r2SCAN+U predicts that the (11$\bar{2}$0) facet of rhombohedral Ba$_{6}$Ni$_{5}$O$_{15}$ in R32, no. 155 (outermost layer 2 Ba, subsurface BaO$_{2}$, from the bulk band edges) has an electron affinity χ of 1.8 eV. r2SCAN predicts that C on O's site next to W on Hf's site in monoclinic HfO2 in P21/c (remark: C_O–W_Hf can rearrange into a lower defect) has a (2+/0) CTL above the VBM of 1.42 eV, a (0/−) CTL above the VBM of 3.53 eV, a (−/2−) CTL above the VBM of 4.24 eV and a (2−/3−) CTL above the VBM of 4.82 eV. r2SCAN+rVV10 with HSE06 band edges predicts that an O-on-Bi substitution (O$_\text{Bi}$) in trigonal BaMg$_{2}$Bi$_{2}$ in P$\bar{3}$m1, no. 164 has an emission bandwidth at 300 K for electron capture by a center of charge +1 of 0.24 eV. r2SCAN gives the (11$\bar{1}$) facet of monoclinic Cu$_{2}$ZnSiTeSe$_{3}$ in Cm, no. 8 (outermost layer half a plane of Zn, subsurface Se, from the bulk band edges) an electron affinity χ of 4.3 eV. r2SCAN+rVV10 gives the (101) facet of monoclinic AgCuSnTe$_{3}$ in P2$_{1}$/m, no. 11 (outermost layer Sn, subsurface Te) a surface energy of 0.4 J/m^2. HSE06 predicts that Mg on Al's site in Al2O3 in Pna21 (site 4a at 0.18 0.66 0.01) (remark: further charges may be stable) has a (0/−) CTL above the VBM of 1.04 eV and a (0/−) CTL below the CBM of 5.96 eV. In the lab, Al2O3 (phase not stated) shows a defect level above the valence band of 0.7 eV (for Mg, acceptor on Al site, hole release energy). In the lab, Al2O3 (sapphire, R-3c) shows a defect level above the valence band of 0.7 eV (single crystal, for Mg, 220 to 300 K, acceptor, thermal energy to free trapped hole, compensated crystals after UV excitation, thermal recombination kinetics). r2SCAN+rVV10 with HSE06 band edges gives an O-on-As substitution (O$_\text{As}$) in tetragonal ordered Mg$_{0.5}$Cd$_{0.5}$SnAs$_{2}$ in I$\bar{4}$, no. 82 a (+/−) CTL above the VBM of 0.61 eV and a (+/−) CTL below the CBM of 0.23 eV. r2SCAN gives the (0001) facet of hexagonal Li$_{4}$Ba in P6$_{3}$/mmc, no. 194 (outermost layer Li, subsurface 3 Li) a work function of 3.0 eV. DD-RSH-CAM gives the In self-interstitial (In$_\text{i}$) in tetragonal indium(III) telluride (In$_{2}$Te$_{3}$) in I4$_{1}$md, no. 109 (remark: further charges may be stable) a (3+/2+) CTL above the VBM of 0.16 eV, a (3+/2+) CTL below the CBM of 2.15 eV, a (2+/+) CTL above the VBM of 0.25 eV, a (2+/+) CTL below the CBM of 2.06 eV, a (+/0) CTL above the VBM of 2.24 eV and a (+/0) CTL below the CBM of 0.07 eV. r2SCAN with HSE06 band edges predicts that a Cl-on-O substitution (Cl$_\text{O}$) in orthorhombic La$_{2}$Ta$_{3}$O$_{8}$S$_{2}$ in Pnnm, no. 58 (Wyck. 8h, x/a = 0.06, y/b = 0.4, z/c = 0.26) (remark: further charges may be stable) has a (+/0) CTL above the VBM of 1.05 eV and a (+/0) CTL below the CBM of 0.75 eV. DD-RSH-CAM predicts that a F monovacancy (V$_\text{F}$) in monoclinic Y(CN$_{2}$)F in P2$_{1}$/m, no. 11 has a (+/0) CTL above the VBM of 4.66 eV, a (+/0) CTL below the CBM of 1.08 eV, a (0/−) CTL above the VBM of 4.97 eV and a (0/−) CTL below the CBM of 0.77 eV. PBE0 gives the H–Hf complex (H$_\text{i}$–Hf$_\text{In}$) in cubic indium oxide an association energy (> 0 is attractive) for (Hf$_\text{In}$–H$_\text{i}$)$^{2+}$ formed from Hf$_\text{In}^{+}$ + H$_\text{i}^{+}$ of -0.33 eV. r2SCAN gives the (001) surface of Cu3Mo2O9 in Pnma (ending in O over O and Mo) an energy of occupied surface states above the valence band maximum of 0.20 eV and a mean in-plane tensile surface stress of 0.7 N/m. r2SCAN predicts that tetragonal Ag$_{2}$BeGeS$_{4}$ in I$\bar{4}$, no. 82 has an E$_{f}$ of -0.5 eV per atom. r2SCAN+U predicts that the (01-18) surface of NiCO3 in R-3c (ending in O over NiCO) has an energy of occupied surface states above the valence band maximum of 0.85 eV, a depth of empty surface states below the conduction band minimum of 0.67 eV and a mean in-plane tensile surface stress of 0.8 N/m. r2SCAN+rVV10 with HSE06 band edges gives a Fe-on-Zn substitution (Fe$_\text{Zn}$) in monoclinic Hg$_{2}$ZnTe$_{3}$ in Cc, no. 9 (under the most favorable growth conditions for the defect) a formation energy in the +1 charge state with the Fermi level at the valence band maximum of 0.09 eV, a formation energy in the 0 charge state with the Fermi level at the valence band maximum of 0.35 eV and a formation energy in the -1 charge state with the Fermi level at the valence band maximum of 1.38 eV. r2SCAN predicts that a dilute Al solute in hexagonal tantalum disilicide (remark: it replaces Si; with a chemical potential of -0.22 eV for the replaced atom) has an enthalpy of solution from the pure element of -0.15 eV. r2SCAN predicts that the (110) surface of Li7Sn2 in Cmmm (ending in Li over Li and Sn and, on the other side, ending in Li over Sn) has an averaged surface energy E$_{surf}$ of 0.54 J/m^2 and a tensile surface stress averaged over both faces and all in-plane directions of 0.7 N/m. HSE06 gives the (10$\bar{1}$) facet of monoclinic NaH$_{2}$AsO$_{4}$·H$_{2}$O in P2$_{1}$/m, no. 11 (outermost layer O, subsurface H and H, from the bulk band edges) an electron affinity χ of 2.9 eV. r2SCAN+rVV10 predicts that the (110) facet of tetragonal TeSe in I4/mmm, no. 139 (outermost layer TeSe, subsurface TeSe) has a mean in-plane tensile surface stress of 0.6 N/m. r2SCAN with HSE06 band edges predicts that an Al-on-Si substitution (Al$_\text{Si}$) in monoclinic lanthanum disilicate (La$_{2}$Si$_{2}$O$_{7}$) in C2/m, no. 12 has an emission bandwidth at 300 K for electron capture by a center of charge 0 of 0.67 eV. r2SCAN predicts that a neutral Ni monovacancy (V$_\text{Ni}$) in D011 nickel trialuminide (at the Ni-rich extreme) has an energy of formation of 2.3 eV. r2SCAN with HSE06 band edges predicts that a Mg-on-Li substitution (Mg$_\text{Li}$) in monoclinic lithium hafnate (Li$_{2}$HfO$_{3}$) in C2/c, no. 15 (Wyckoff position 4e at (0, 0.24, 0.25)) (remark: further charges may be stable) has a (+/0) CTL above the VBM of 5.41 eV and a (+/0) CTL below the CBM of 0.60 eV. r2SCAN predicts that the (110) facet of L12 Mn$_{3}$Ge (outermost layer half a plane of Mn, subsurface MnGe) has an outward shift δz of outer Mn atoms with respect to mid-slab of -0.01 Å.